First-principles data

RPA@r²SCAN gives C1 N1 Nb3 O1 in Imm2 a ΔE_mix vs. Amm2 Nb3CN2 and Amm2 Nb3CO2 of -48.15 meV atom⁻¹.